* Sc3Pd2Ga4 (P-6, #174): r²SCAN mass per unit volume 6.669 g/cm³, average nearest-neighbour interatomic distance 2.665 Å, average distance from Ga to its 4 nearest neighbors 2.647 Å
* Lu2SnGeO7 (Imma, #74): r²SCAN mass per unit volume 8.468 g/cm³, average nearest-neighbour interatomic distance 2.003 Å, unit-cell parameter a 7.118 Å, cell length b 7.134 Å, lattice constant c 10.09 Å, average distance from Sn to its 6 nearest neighbors 2.044 Å
* Ca3Bi3As2PSe3 (Cm): HSE06 mass per unit volume 6.034 g/cm³, average nearest-neighbour interatomic distance 2.860 Å, unit-cell parameter a 7.250 Å, cell length b 12.55 Å, lattice constant c 7.446 Å, β angle of the conventional unit cell 108.9 deg
* Mg4TeS3 (Cm): HSE06 mass per unit volume 2.658 g/cm³, average nearest-neighbour interatomic distance 2.492 Å, unit-cell parameter a 15.16 Å, cell length b 4.165 Å, lattice constant c 7.183 Å, β angle of the conventional unit cell 117.9 deg
* AuGaS2 (Ibam, #72): HSE06+D3 mass per unit volume 6.192 g/cm³, average nearest-neighbour interatomic distance 2.307 Å, unit-cell parameter a 6.455 Å, cell length b 8.980 Å, lattice constant c 6.122 Å, average distance from Ga to its 4 nearest neighbors 2.302 Å
* NaLiO2 (Cmcm): PBEsol mass per unit volume 2.316 g/cm³, average nearest-neighbour interatomic distance 1.843 Å, average distance from Li to its 6 nearest neighbors 2.259 Å, average distance from Na to its 6 nearest neighbors 2.305 Å
* Ir6Zn3AlGa2 (Cmmm, #65): r²SCAN mass per unit volume 15.46 g/cm³, average nearest-neighbour interatomic distance 2.590 Å, unit-cell parameter a 4.247 Å, cell length b 12.74 Å, lattice constant c 6.016 Å, average distance from Al to its 8 nearest neighbors 2.587 Å
* Sc8Pt6SnGe (Fmm2): r²SCAN mass per unit volume 9.257 g/cm³, average nearest-neighbour interatomic distance 2.723 Å, unit-cell parameter a 6.938 Å, cell length b 8.712 Å, lattice constant c 20.43 Å, average distance from Ge to its 9 nearest neighbors 2.857 Å
* Sc2Co3Al (R-3m, #166): PBEsol mass per unit volume 5.935 g/cm³, average nearest-neighbour interatomic distance 2.516 Å, unit-cell parameter a 4.997 Å, lattice constant c 11.40 Å, average distance from Co to its 12 nearest neighbors 2.652 Å
* MgAu2Al (I4/mmm): r²SCAN mass per unit volume 11.13 g/cm³, average nearest-neighbour interatomic distance 2.785 Å, average distance from Mg to its 12 nearest neighbors 2.922 Å, average distance from Au to its 12 nearest neighbors 2.922 Å
* Ti6AlCdP (P-62c, #190): r²SCAN mass per unit volume 5.034 g/cm³, average nearest-neighbour interatomic distance 2.629 Å, unit-cell parameter a 7.262 Å, lattice constant c 6.610 Å, average distance from Cd to its 11 nearest neighbors 2.893 Å, average distance from Al to its 11 nearest neighbors 2.880 Å
* Zr8Si (I4/mmm): r²SCAN mass per unit volume 6.430 g/cm³, average nearest-neighbour interatomic distance 3.046 Å, unit-cell parameter a 9.581 Å, lattice constant c 4.264 Å, average distance from Zr to its 12 nearest neighbors 3.146 Å
* LaAlPbGe (P3m1, #156): PBEsol mass per unit volume 7.120 g/cm³, average nearest-neighbour interatomic distance 2.789 Å, unit-cell parameter a 4.586 Å, lattice constant c 11.41 Å, average distance from Ge to its 3 nearest neighbors 2.707 Å, average distance from Pb to its 3 nearest neighbors 2.775 Å
* LiY (Cmmm, #65): PBEsol mass per unit volume 3.188 g/cm³, average nearest-neighbour interatomic distance 3.188 Å, average distance from Li to its 12 nearest neighbors 3.353 Å, average distance from Y to its 12 nearest neighbors 3.353 Å
* Hf2MoWO10 (Pm, #6): r²SCAN mass per unit volume 7.360 g/cm³, average nearest-neighbour interatomic distance 1.881 Å, cell length b 3.763 Å, lattice constant c 7.427 Å, β angle of the conventional unit cell 90.89 deg, average distance from W to its 6 nearest neighbors 1.944 Å
* Sc6HfTi3N8 (Cm): r²SCAN mass per unit volume 5.360 g/cm³, average nearest-neighbour interatomic distance 2.179 Å, unit-cell parameter a 25.82 Å, cell length b 3.128 Å, lattice constant c 5.414 Å, β angle of the conventional unit cell 94.00 deg